We ran HSE06 on r2SCAN geometries on an O atom (bonded to 3 In and 1 Zn; 2.89 Å from the defect) at an O vacancy holding one H (charge -1; as H on metal; the missing O was bonded to 3 In; nearest metals In at 1.5 Å, In at 2.2 Å, Ga at 2.5 Å, In at 2.7 Å and In at 3.5 Å) in amorphous multicomponent oxide with In, Ga and Zn cations in a mole ratio of 3:1:2 (remark: such values missed their lab check; a learned potential made the glass; it may ionize in a larger cell; metals trap two of the electrons, and in HSE06 such forms are almost never as stable as charge +1; includes a lasting rearrangement of the glass) and found that its ¹⁷O QCC (C_Q) is 2.01 MHz. We ran scalar-relativistic CCSD(T) on the Ca + Au system (two neutral atoms in free space) (head-on impact, CM-frame energies, lowest electronic state obtained) (remark: not checked against measurements) and found that its apsis of the collision at 1 eV is 1.974 Å, its apsis of the collision at 3 eV is 1.857 Å, its apsis of the collision at 10 eV is 1.638 Å, its apsis of the collision at 30 eV is 1.388 Å and its apsis of the collision at 100 eV is 1.105 Å. When an As_N-As_N pair in GaN (global-minimum configuration found for each charge state) is calculated with r²SCAN (remark: not checked against measurements), the minimum principal component of the elastic dipole tensor for q = 0 (positive = expansive) is 41.0 eV, the P2 (q = 0), elastic dipole tensor eigenvalue with P1 ≤ P2 ≤ P3 (positive for expansion) is 41.9 eV and the elastic dipole tensor, max. principal value (q = 0, > 0 for expansion) is 44.2 eV. We ran r2SCAN ΔSCF on r2SCAN+rVV10 geometries on a surface Ru atom (bonded to H, 6 Al and 4 Ru; 0.1 Å above the adsorbate-free surface's top heavy atom) beside reacted SiH2(NMe2)2 (split into C4H12N2Si (on Al and Ru) and 2 × H (on Ru)) on pristine RuAl(110) (at a coverage of 1.00/nm²) (remark: its lab check passed, but had no case like this; other products may be lower) and found that its ruthenium 3d5/2 core-electron binding energy shift (ΔCEBE) from the same level in the substrate is -0.07 eV, its initial-state Ru 3d5/2 chemical shift referenced to the substrate signal is 0.06 eV and its Ru 3d5/2 final-state shift vs. the substrate line is -0.13 eV. When Pb2Rh [I4/mcm] (at the r2SCAN equilibrium geometry) is calculated with r²SCAN, the ⟨vF⟩ is 6.53 ×10⁵ m/s. When the reaction SiH4(g) → SiH3* + H* (dissociative adsorption) at neighbouring atoms of two dimers in one row (bare Si and bare Si) on clean Si(001)-(2×1) (2.36 nm² supercell) is calculated with transition-state theory on r2SCAN+rVV10 (remark: this method missed its lab check on barriers; a state with two lone dangling bonds may have a lower, spin-polarized form), the log₁₀ of the rate of crossing the barrier from the gas, per free site, in s⁻¹, at p = 1 Torr and T = 400 °C is 2.8, the log₁₀ of the rate of crossing the barrier from the gas, per free site, in s⁻¹, at p = 1 Torr and T = 600 °C is 2.9, the log₁₀ of the rate of crossing the barrier from the gas, per free site, in s⁻¹, at p = 1 Torr and T = 800 °C is 3.0, the log₁₀ of the rate of crossing the barrier from the gas, per free site, in s⁻¹, at p = 1 Torr and T = 1000 °C is 3.1, the lg(k/s⁻¹), adsorbed state → TS, at 400 °C is 9.6 and the lg(k/s⁻¹), adsorbed state → TS, at 600 °C is 10.2. We ran r2SCAN+rVV10 on iridium cluster containing 3 atoms on alpha-cristobalite SiO2(101), single silanol density 4.9 per nm² (remark: this method missed its lab check; reactions weren't searched for, so a lower one may exist) and found that its energy of the surface-bond-breaking configuration relative to the lowest-energy intact configuration is -0.43 eV. When the reaction SiCl3I* → SiCl2I* + Cl* on Si-terminated HfSi(210) (axes b < c < a) is calculated with RPBE//rev-vdW-DF2 (remark: an adsorbate has partly split; it probably has a faster way to split; no saddle was found on the path; the top lies below the separated reactants or products), the maximum energy along the proposed reaction path, relative to the adsorbed reactant is -0.01 eV. When ZnSrSb2 [Pnma] (r2SCAN-relaxed structure, b < c < a) is calculated with PBEsol (remark: without dispersion, so weakly bound layers or chains may lie too far apart; its Fermi surface is small, so slight doping could change this greatly), the ballistic-limit conductance per cross-sectional area, current crossing the (111) plane is 0.0436 ×10¹⁵ S/m². When Rh interstitial in hydrogenated amorphous silicon nitride (a-SiN:H, 20 at.% H) (charge state +1, averaged over the lowest-energy site in each cell) is calculated with r²SCAN (remark: the glass is a bond-switching model), the QTAIM charge of Rh is -0.21 e and the net spin moment is 0 Bohr magnetons. When (dimethylamino)trimethylsilane adsorbed on hydroxylated m-ZrO2(-111), bridging OH coverage 4.5 nm⁻² (surface cell area 1.33 nm²) is calculated with transition-state theory on r2SCAN+rVV10 (remark: not checked against measurements; includes a rearrangement of the surface), the Arrhenius parameter Ea of molecular desorption at 250 °C is 0.99 eV, the log10(A_des / s⁻¹) for molecular desorption at 250 °C is 19.0, the log10(k_des/s⁻¹) for molecular desorption at 150 °C is 7.2, the log10(k_des/s⁻¹) for molecular desorption at 250 °C is 9.5, the log10(k_des/s⁻¹) for molecular desorption at 350 °C is 11.0 and the log10(k_des/s⁻¹) for molecular desorption at 450 °C is 12.1. We ran rev-vdW-DF2 on H adlayer on the Si-terminated NiSi2(111) surface (supercell area of 1.15 nm²) and found that its Φ at 0.9 adsorbates per nm² is 4.75 eV, its average Bader charge per adsorbate at a coverage of 0.9 nm⁻² is -0.61 e, its Φ at 2.6 adsorbates per nm² is 4.77 eV, its average Bader charge per adsorbate at a coverage of 2.6 nm⁻² is -0.60 e, its Φ at 5.2 adsorbates per nm² is 4.86 eV and its average Bader charge per adsorbate at a coverage of 5.2 nm⁻² is -0.60 e.